At the DFT-LDA level, zincblende Zn<sub>0.67</sub>Mg<sub>0.33</sub>O with 4.17% of the anion sites occupied by S (σ = 0, single SQS configuration, Zn<sub>32</sub>Mg<sub>16</sub>O<sub>46</sub>S<sub>2</sub>) (remark: not checked against measurements) shows a total energy relative to the wurtzite structure of 20.8 meV per formula unit.
According to DFT-LDA, zinc blende AlN with Li on 16.7% of the cation sites and Ta on 16.7% of the cation sites (stress-free, one quasi-random Al32Li8Ta8N48 cell) (remark: not checked against measurements) has a total energy relative to the wurtzite structure of 55.4 meV per formula unit.
According to DFT (r2SCAN), planar-constrained hexagonal h-ZnS with 50% of the cations replaced by Cd (σ = 0, single SQS configuration, Zn<sub>24</sub>Cd<sub>24</sub>S<sub>48</sub>) (remark: not checked against measurements) has a total energy relative to the wurtzite structure of 261.4 meV per formula unit.
At the r2SCAN+rVV10 level, layered hexagonal (held flat) Zn0.67Mg0.33O with Sc on 8.33% of the cation sites and compensating vacancies on 4.17% of the cation sites (stress-free, one quasi-random Zn26Mg16Sc4O48 cell) (remark: not checked against measurements) shows a total energy relative to the wurtzite structure of -9.0 meV per formula unit.
According to DFT-LDA, layered hexagonal phase of GaN containing beryllium at 25% and silicon at 25% of the cation sites, constrained to stay flat (σ = 0, single SQS configuration, Ga<sub>24</sub>Be<sub>12</sub>Si<sub>12</sub>N<sub>48</sub>) (remark: not checked against measurements) has a total energy relative to the wurtzite structure of 469.9 meV per formula unit.
At the DFT (PBEsol) level, rs-Al<sub>0.67</sub>Sc<sub>0.33</sub>N with 8.33 cation% Ca and 8.33 cation% Hf (σ = 0, single SQS configuration, Al<sub>24</sub>Sc<sub>16</sub>Hf<sub>4</sub>Ca<sub>4</sub>N<sub>48</sub>) (remark: the same calculation in r2SCAN+rVV10 missed its lab check) shows a total energy relative to the wurtzite structure of -13.5 meV per formula unit.
At the HSE06 on r2SCAN+rVV10 geometries level, rock salt Al0.67Sc0.33N with As on 2.08% of the anion sites (stress-free, one quasi-random Al32Sc16N47As cell) (remark: the same calculation in r2SCAN+rVV10 missed its lab check) shows a total energy relative to the wurtzite structure of 171.3 meV per formula unit.
At the DFT-LDA level, zinc blende AlN co-doped with 8.33% Mg and 8.33% Ge on the cation sites (σ = 0, single SQS configuration, Al<sub>40</sub>Mg<sub>4</sub>Ge<sub>4</sub>N<sub>48</sub>) (remark: not checked against measurements) shows a total energy relative to the wurtzite structure of 25.5 meV per formula unit.
At the r2SCAN+rVV10 level, layered hexagonal (held flat) AlN with Ga on 8.33% of the cation sites and Gd on 8.33% of the cation sites (stress-free, one quasi-random Al40Ga4Gd4N48 cell) (remark: not checked against measurements) shows a total energy relative to the wurtzite structure of 264.4 meV per formula unit.
At the HSE06 on r2SCAN+rVV10 geometries level, rock-salt ZnS doped with 50 at.% Mg (cation basis) (σ = 0, single SQS configuration, Zn<sub>24</sub>Mg<sub>24</sub>S<sub>48</sub>) (remark: the same calculation in r2SCAN+rVV10 missed its lab check) shows a total energy relative to the wurtzite structure of 299.4 meV per formula unit.
According to HSE06 on r2SCAN+rVV10 geometries, zinc blende GaN with Mg on 4.17% of the cation sites and Ge on 4.17% of the cation sites (stress-free, one quasi-random Ga44Mg2Ge2N48 cell) (remark: not checked against measurements) has a total energy relative to the wurtzite structure of 27.5 meV per formula unit.
At the DFT (PBEsol) level, rock salt Zn0.67Mg0.33O with Se on 4.17% of the anion sites (stress-free, one quasi-random Zn32Mg16O46Se2 cell) (remark: the same calculation in r2SCAN+rVV10 missed its lab check) shows a total energy relative to the wurtzite structure of 128.1 meV per formula unit.